DFT results

TiB [Pnma] by the RPA on a reaction (on r2SCAN's orbitals) → energy given off on taking up H2 by the RPA 1.18 eV per molecule